Computed values

Within DFT (r2SCAN), CaSc2S4 in No. 63 is found to have a modulus of rigidity of 42.8 GPa and a Young's modulus of 109 GPa.